Task: estimate the LDA result for PbTiTeO6 [P312, #149].
Answer: orientationally averaged electronic relative permittivity εr,∞ 5.168 and n∞ (orientational average) 2.273

Q: What does PBEsol give for B3 magnesium sulphide?
A: The orientationally averaged electronic relative permittivity εr,∞ is 4.144, the n∞ (orientational average) is 2.036 and the Δn (ne − no) is 0.000.
Measurements on MgS (Fm-3m) find a refractive index of 2.271 (at 589 nm, 298 K). Measurements on MgS (rock-salt, Fm-3m) find an electronic permittivity of 5.11.

Q: What does BLYP give for NaMgBN2 [I-4m2, #119]?
A: The orientationally averaged electronic relative permittivity εr,∞ is 2.998, the n∞ (orientational average) is 1.731 and the Δn (ne − no) is 0.226.

Task: estimate the AM05 result for RbLiWO4 [I-4].
Answer: orientationally averaged electronic relative permittivity εr,∞ 2.516, n∞ (orientational average) 1.586 and Δn (ne − no) 0.007

Q: What does EV93 give for BeAg2SiS4 [I-4, #82]?
A: The orientationally averaged electronic relative permittivity εr,∞ is 5.821, the n∞ (orientational average) is 2.413 and the Δn (ne − no) is -0.100.

Q: What does PBEsol give for HfS2 (hafnium disulphide) [Pbca, #61] (remark: doubtful)?
A: The orientationally averaged electronic relative permittivity εr,∞ is 12.24 and the n∞ (orientational average) is 3.499.
Experimentally, HfS2 (CdI2 type, P-3m1) has an electronic permittivity of 5.3 (in the basal plane, 298 K, infrared reflectance). Experimentally, HfS2 (P-3m1) has a refractive index of 2.49.

Q: What does PBEsol give for Sr2Al3GaS4Se4 [Pm]?
A: The orientationally averaged electronic relative permittivity εr,∞ is 5.467 and the n∞ (orientational average) is 2.338.

Task: estimate the r2SCAN result for Cs3RbPd2H8 [P-4].
Answer: orientationally averaged electronic relative permittivity εr,∞ 2.769, n∞ (orientational average) 1.664 and Δn (ne − no) 0.017

Task: estimate the r2SCAN result for Y2ScInN4 [Cmmm, #65] (at 2 GPa) (remark: doubtful).
Answer: orientationally averaged electronic relative permittivity εr,∞ 8.544 and n∞ (orientational average) 2.923

Q: What does r2SCAN give for Cs4Sn4BrCl11 [Pm]?
A: The orientationally averaged electronic relative permittivity εr,∞ is 3.436 and the n∞ (orientational average) is 1.853.

Q: What does PBEsol give for KIn2TaSe4 [I-42m, #121]?
A: The orientationally averaged electronic relative permittivity εr,∞ is 8.155 and the n∞ (orientational average) is 2.856.

Q: What does PBEsol give for CsAgOsO4 [I-4, #82] (on the lattice of CsNaOsO4) (remark: doubtful)?
A: The orientationally averaged electronic relative permittivity εr,∞ is 4.004 and the n∞ (orientational average) is 2.001.